DFT results

Calculations on SnZnHgSe3S (space group P1) with PET-OMAD-S (machine-learned potential) yield a transverse wave speed c_T in a polycrystalline solid of 1.698 km s⁻¹ and a Debye characteristic temperature from elastic data of 189.5 K.
Calculations on Y2Sc4AlGaN8 (space group P1) with PET-MAD-S 1.6 (machine-learned potential) yield a transverse wave speed c_T in a polycrystalline solid of 4.883 km s⁻¹ and a Debye characteristic temperature from elastic data of 708.1 K.
With rigid-ion Morse (force field), we obtain for Sc2SiGeO7 (space group Cm) a transverse wave speed c_T in a polycrystalline solid of 4.323 km s⁻¹ and a Debye characteristic temperature from elastic data of 626.5 K.
With SevenNet-l3i5 (machine-learned potential), we obtain for FeTeS (space group Pmn21) a transverse wave speed c_T in a polycrystalline solid of 2.669 km s⁻¹ and a Debye characteristic temperature from elastic data of 347.0 K.
With PET-MAD-S 1.6+D3(BJ) (machine-learned potential), we obtain for ordered Ba1.25Sr0.75ZnS3 (space group Pm) a transverse wave speed c_T in a polycrystalline solid of 2.592 km s⁻¹ and a Debye characteristic temperature from elastic data of 292.6 K.
Calculations on CSi5 (space group C2/m) with DFT-PBE yield a transverse wave speed c_T in a polycrystalline solid of 5.382 km s⁻¹ and a Debye characteristic temperature from elastic data of 696.6 K.
With MACE-MPA-0 (machine-learned potential), we obtain for ordered AlGaMg0.5Zn0.5O4 (space group Imm2) a transverse wave speed c_T in a polycrystalline solid of 4.186 km s⁻¹ and a Debye characteristic temperature from elastic data of 640.2 K.
Calculations on ordered Ni2Si0.5Ge0.5O4 (space group F-43m) with rigid-ion Morse (force field) yield a transverse wave speed c_T in a polycrystalline solid of 4.181 km s⁻¹ and a Debye characteristic temperature from elastic data of 647.9 K.
With PET-OMat-S (machine-learned potential), we obtain for Y3ScPt4Bi4 (space group P-43m) a transverse wave speed c_T in a polycrystalline solid of 1.981 km s⁻¹ and a Debye characteristic temperature from elastic data of 225.2 K.
Calculations on ordered In0.2Ga0.2Al0.6As (space group Cm) with SevenNet-l3i5 (machine-learned potential) yield a transverse wave speed c_T in a polycrystalline solid of 2.620 km s⁻¹ and a Debye characteristic temperature from elastic data of 298.2 K.
With EAM (force field), we obtain for Fe2Pt8CoNi5 (space group I-42m) a transverse wave speed c_T in a polycrystalline solid of 1.879 km s⁻¹ and a Debye characteristic temperature from elastic data of 270.1 K.
With MACE-MPA-0 (machine-learned potential), we obtain for Zr2TiSi3O12 (space group P2) a transverse wave speed c_T in a polycrystalline solid of 2.637 km s⁻¹ and a Debye characteristic temperature from elastic data of 347.8 K.
With DFT-PBEsol, we obtain for ordered Sn0.5Si0.25Ge0.25O2 (space group P1) a transverse wave speed c_T in a polycrystalline solid of 1.845 km s⁻¹ and a Debye characteristic temperature from elastic data of 232.4 K.
Calculations on ordered In0.75Ga0.25N (space group P-43m) with GFN1-xTB (tight binding) yield a transverse wave speed c_T in a polycrystalline solid of 2.425 km s⁻¹ and a Debye characteristic temperature from elastic data of 319.9 K.
With MACE-MPA-0 (machine-learned potential), we obtain for Sc2InGaO6 (space group R3) a transverse wave speed c_T in a polycrystalline solid of 3.684 km s⁻¹ and a Debye characteristic temperature from elastic data of 539.1 K.
With DFT-PBEsol, we obtain for NbYO4 (space group P21) a transverse wave speed c_T in a polycrystalline solid of 3.696 km s⁻¹ and a Debye characteristic temperature from elastic data of 538.4 K.